Crystal & Symmetry & Case & Functional & Remark & Result \\
\hline
Si0.5Ge0.5(100)-(2×1) with one H on each dimer atom, then H replaced by F at 6.5 per nm² & - & recoil ejection of F from the surface, topmost F, bonded to 1 surface Si atom, initial velocity along the outward normal, 1.22 nm² supercell, T = 0 K & DFT-r2SCAN & - & interatomic distance in the F–Si bond to the surface before momentum transfer 1.58 Å; QTAIM charge of the kicked F atom prior to the kick -0.83 e \\
amorphous 2:1:3 indium-gallium-zinc oxide & - & Zn atom (with a share of the trapped electrons; neighbours O at 1.95, 2.04 and 2.11 Å; nearest metal In at 2.71 Å; 4.38 Å from the defect) at an O vacancy holding one H (charge -1; as H on metal; the missing O was bonded to 2 In and 1 Ga; nearest metals Ga at 2.0 Å, In at 2.4 Å, In at 2.4 Å, Zn at 3.1 Å and Ga at 3.1 Å) & LAK ΔSCF on r2SCAN geometries & not checked against measurements; a learned potential made the glass; it may ionize in a larger cell; metals trap two of the electrons, and in HSE06 such forms are almost never as stable as charge +1; includes a lasting rearrangement of the glass; without the cell's charged background, about 0.2 eV higher per unit of positive charge & XPS chemical shift ΔEb of the Zn 2p level relative to its mean in the defect-free film -0.11 eV \\
gas-phase ion-pair formation e⁻ + SiEt(NMe2)2 → SiEt(NMe2)⁻ + NMe2⁺ (rearranged) + e⁻ & - & - & ωB97M-V//ωB97X-D3(BJ) & not checked against measurements & minimum energy thermochemically required for the reaction at 0 K 8.07 eV \\
beta-Ga2O3 & C2/m & Ge on Ga's site next to N on O's site, charge +1, spin 1/2, on the Ga site with 4 O at a mean 1.84 Å and the O site with 3 Ga at a mean 1.87 Å, about C1 symmetry, nucleus: Ga with 5 O at 1.94 to 2.09 Å and 1 N at 2.01 Å, 2.01 Å from the atom with the most spin & DD-PBE0 on HSE06 geometries & - & ⁶⁹Ga nuclear quadrupole coupling eQV_zz/h 15.3 MHz; spin-up minus spin-down electron count in the atom's Voronoi cell -0.005 electrons \\
W adatom on Ir(110) & - & - & transition-state theory on r2SCAN+rVV10 with PBEsol's prefactor & this method missed its lab check on barriers; the program warned about an electronic state; the slab's magnetism may be an artefact; the prefactor is assumed, and may be tenfold off & surface exchange rate per path for the adatom at 25 °C 0.0061 s⁻¹; surface exchange rate per path for the adatom at 100 °C 4.7 s⁻¹; surface exchange rate per path for the adatom at 250 °C 9300 s⁻¹; surface exchange rate per path for the adatom at 400 °C 620000 s⁻¹ \\
interstitial H near the interface of HfO2/SiO2 on Si(110) & - & 1.2 Å into the Si from interface 1, the upper (110) face of Si against SiO2, bonded to 1 O at charge +1, bonded to 1 Si at charge -1 & TASK & one site in one model; shallow levels aren't counted; its depth differs with its charge & stable charge state at the Si VBM 1 e; stable charge state at the Si CBM -1 e \\
fivefold site on the (01-12) surface of CrF3 & - & reaction Cr(hfac)* + 2 F* → Cr vacancy + CrF2(hfac)(g) at a top Cr atom (originally bonded to 5 F), simulation cell with a 1.27 nm² cross-section parallel to the surface & rev-vdW-DF2//r2SCAN+rVV10 & not checked against measurements; includes a rearrangement of the surface; its electronic state is in doubt & energy cost of releasing the etch product from the surface into the gas phase 5.71 eV \\
uncovered (111) face of rhodium & - & Si atom (in C3H9Si; bonded to 3 C, and to Rh of the surface) of the adsorbed product of the step SiMe3(NMe2) → SiMe3* + NMe2*, θ = 1.01 nm⁻² & RPBE ΔSCF on r2SCAN+rVV10 geometries & its lab check passed, but had no case like this; the product may have lower forms & Si 2p3/2 binding energy (referenced to the Fermi level, calibrated to one measured line) 99.10 eV \\
silicon dangling-bond site (two N and one O back-bonds) occupied by B, near the interface of a Si2N2O layer on Si(001) & - & 3.5 angstroms inside the Si2N2O (amorphous) from interface 1 & DFT-HSE06 & one site in one model; not checked against measurements & passivation reaction energy (negative if exothermic) exchanging atoms with α-rhombohedral B and Si (Fermi level at mid-gap of Si) -1.03 eV \\
interstitial O near the interface of Al2O3 on cation-terminated In0.5Ga0.5As(001) & - & 6.0 Å into the In0.5Ga0.5As from interface 2, the lower cation-terminated (001) face of In0.5Ga0.5As against Al2O3, bonded to 1 As + 1 Ga + 1 In at charge +2, bonded to 2 Ga + 2 In at charge -2 & HISS & one site in one model; its depth differs with its charge; the same calculation in HSE06 missed its lab check & effective correlation energy U for defect charge q = +1 -0.40 eV \\
NbSi2 & No. 180 & O_i diffusion, at the highest-energy saddle point for 3D diffusion, O coordinated by 2 Si and 1 Nb & DFT-r2SCAN & - & q_Bader(O) -1.69 e; volume of the O atom's Bader basin 9.5 Å³ \\
MoSi2 & No. 139 & decohesion at a (001) layer of palladium atoms substituting for molybdenum, C11b structure with 2.44 Pd atoms per nm² (equivalently 1 per 4 2D primitive cells), neutral cell, separation between planes 1.33 Å apart, both cleavage faces terminated by Si & DFT-r2SCAN & - & decohesion stress at 2.2 Å opening without atomic relaxation 4.49 GPa \\
fourth transition state in the aqueous cleavage of the Si-N bond of Si(NH2)3-NHSi(OH)3 (a cluster model of silicon nitride) by HF with H3O⁺ & - & 3 further explicit waters, etchant at 1 mol/L, its parts already together, associative path; at this point: 2 H transfers & B3LYP-D4/C-PCM & - & length of the Si–N bond to the leaving group 1.776 Å; imaginary frequency magnitude 768 cm^-1 \\
reaction Sc(Me-amd)Cp2* → ScCp2* + Me-amd* on Al/Sc-terminated Al3Sc(111) precovered with 2.0 Me-amd per nm² & - & 2.03 nm² cell, Me-amd: N,N'-dimethylacetamidinate & harmonic transition-state theory on rev-vdW-DF2 & this method missed its lab check on clean surfaces' barriers; may be too fast, as any rise to the separated fragments isn't counted & lg(k_fwd/s⁻¹) at 200 °C -17.1; lg(k_fwd/s⁻¹) at 300 °C -12.5; lg(k_fwd/s⁻¹) at 400 °C -9.3; log10(reaction probability per collision from the gas) at 300 °C, site blocking by the layer ignored -24.4 \\
free-standing 2H-MoTe2 monolayer with an adsorbed Br atom & - & - & DFT-HSE06 & not checked against measurements & ΔHf (neutral, Δμ_Br = 0, bulk Br reference) 0.33 eV \\
the aqueous cleavage of the Si-C bond of Si(OH)F2-CH3 (a cluster model of a low-k organosilicate) by F⁻ with NH4⁺ & - & 3 further explicit waters, etchant at 1 mol/L, its parts already together, associative path & ωB97M-V/SMD//B3LYP-D4 & this method missed its lab check & gas-phase electronic component of the free-energy barrier at 25 °C 122.3 kJ mol⁻¹; ΔΔG‡_solv (continuum model, 25 °C) -31.2 kJ mol⁻¹; ΔZPE‡ at 25 °C 2.6 kJ mol⁻¹; finite-temperature enthalpy correction to the Gibbs free energy barrier (without ZPVE) at 25 °C -2.9 kJ mol⁻¹; −TΔS contribution to ΔG‡ at 25 °C 59.1 kJ mol⁻¹ \\